First-principles data

Crystal  Symmetry  System  Theory  Remark  Result
(001) LuNiO3 surface  Imma, no. 74  outermost layer half a layer of Lu, subsurface half a layer of O, O, half a layer of Lu and 2 Ni  r2SCAN  -  vacuum work function 3.72 eV
InAlTe3  Cc, no. 9  tellurium antisite on the indium site  r2SCAN+rVV10 with HSE06 band edges  further charges may be stable  photoluminescence linewidth at 300 K for recombination of a conduction-band electron with the defect in charge state 0 0.32 eV
(0001) BaPt surface  P63/mmc, no. 194  outermost layer half a layer of Pt, subsurface Ba  r2SCAN  -  vacuum work function 2.67 eV
MnGeI4  C2/m, no. 12  -  r2SCAN+U+rVV10  -  monolayer electron affinity 3.28 eV; monolayer thickness excluding van der Waals radii 3.44 Å; layer strain upon isolation from the bulk 0.0 %; d_interlayer (bulk) 6.86 Å; shortest interlayer contact distance d_min 4.17 Å
AlN  -  substitutional yttrium impurity at the aluminum site, under the most favorable growth conditions for the defect  r2SCAN with HSE06 band edges  -  formation energy with the Fermi level at midgap 2.13 eV
wurtzite-stannite Cu2CdSiSe4  -  substitutional indium impurity at the cadmium site, under the most favorable growth conditions for the defect  r2SCAN with HSE06 band edges  -  formation energy (charge +1, Fermi level at VBM) -0.26 eV; formation energy (charge 0, Fermi level at VBM) 1.07 eV; formation energy (charge -1, Fermi level at VBM) 2.53 eV
BaSiF6  R-3m  (10-10) surface, ending in F (out of 3 F) over 2 F (out of 3 F) and BaSi, from the bulk band edges  HSE06  -  ionization energy 10.52 eV
InP  -  diffusion of interstitial lithium, +1 charge state  CCSD(T) embedded in RPA+  The region's orbitals weren't clearly set apart from the rest in both structures, so the two regions may not be alike  3D migration barrier 0.60 eV
(110) SrCo2Sn8 surface  Cccm, no. 66  outermost layer 4 Sn, subsurface Sr  r2SCAN  -  vacuum work function 4.19 eV
MgBeS2  I-42d, no. 122  substitutional nitrogen impurity at the sulfur site  r2SCAN with HSE06 band edges  -  (2+/+) charge transition level above the VBM 0.07 eV; (2+/+) charge transition level below the CBM 4.11 eV; (0/-) charge transition level above the VBM 1.17 eV; (0/-) charge transition level below the CBM 3.01 eV
LaV0.75Ti0.25O3  Pnma, no. 62  randomly mixed alloy  r2SCAN+U  -  mixing energy -10.4 meV per atom; interaction parameter of mixing Ω_mix -0.277 eV per shared site; theoretical density 6.41 g/cm^3; relative excess volume V^E/V_Vegard 0.2 %
AsSe2  C2, no. 5  vacant arsenic site, 4c site (0.18, 0.91, 0.06), most favorable growth conditions for this defect  r2SCAN+rVV10 with HSE06 band edges  From another starting structure this defect rearranged the whole cell, so a lower form exists, its energies are upper limits, and its levels may be wrong  formation energy with the Fermi level at midgap 0.98 eV